Calculated properties

[rev-vdW-DF2] ordered W0.5Mo0.5S0.25Te1.75 [Pm]: calculated smallest valence-to-conduction band gap at the same k-point = 0.776 eV
[PBE+D3] SrLi2GeS4 [I-42m], under biaxial strain of +1.6% in the (001) plane: calculated smallest valence-to-conduction band gap at the same k-point = 2.136 eV; vs measured: unstrained SrLi2GeS4 (tetragonal, I-42m): band gap = 3.75 eV
[HSE03] AlGa2P2As [P3m1]: calculated smallest valence-to-conduction band gap at the same k-point = 1.880 eV
[optB88-vdW] Cs2NaYCl6 [Fm-3m], on the lattice of Cs2NaLaCl6: calculated smallest valence-to-conduction band gap at the same k-point = 5.075 eV
[HSEsol] HfZrSe4, sheet: calculated smallest valence-to-conduction band gap at the same k-point = 1.032 eV
[WC] NaAuBr2 [R-3m], at 0.5 GPa: calculated smallest valence-to-conduction band gap at the same k-point = 0.988 eV
[LAK] InGa5P6 [Cm]: calculated smallest valence-to-conduction band gap at the same k-point = 2.191 eV
[HSE06@PBE] Na2Tl2PBr [P4mm]: calculated smallest valence-to-conduction band gap at the same k-point = 0.922 eV
[DFT-PBEsol] ordered Ba0.5Sr0.5HfO3 [P4/mmm], keeping the BaSrTi2O6 lattice: calculated smallest valence-to-conduction band gap at the same k-point = 3.729 eV
[GW (G₀W₀@PBEsol)] ordered Hf0.25Zr0.25Ti0.5O2 [Cmm2]: calculated smallest valence-to-conduction band gap at the same k-point = 4.081 eV
[r2SCAN+D3(BJ)] InB5N6 [P-62m]: calculated smallest valence-to-conduction band gap at the same k-point = 3.690 eV
[GW (G₀W₀@LDA)] rhombohedral barium titanium oxide, under uniaxial strain of -0.8% in the [0001] direction: calculated smallest valence-to-conduction band gap at the same k-point = 4.225 eV; vs measured: unstrained BaTiO3 (tetragonal, P4mm): smallest direct gap = 3.13 eV (single crystal, 298 K, from k^2 extrapolation, optical absorption edge)
[HSE06@PBE] SnSi2O6 [C2], -1.2% biaxial strain in the (100) plane: calculated smallest valence-to-conduction band gap at the same k-point = 5.453 eV
[GW (G₀W₀@LDA)] rock-salt TlBr [Fm-3m], -1.2% uniaxial strain along [001]: calculated smallest valence-to-conduction band gap at the same k-point = 3.088 eV; vs measured: unstrained TlBr (Pm-3m): smallest direct gap = 3.02 eV
[HSE06@PBE] gallium(III) arsenide: calculated smallest valence-to-conduction band gap at the same k-point = 0.866 eV; vs measured: band gap = 1.4 eV (zincblende)
[GW (G₀W₀@PBEsol)] YTeCl [P63mc]: calculated smallest valence-to-conduction band gap at the same k-point = 3.033 eV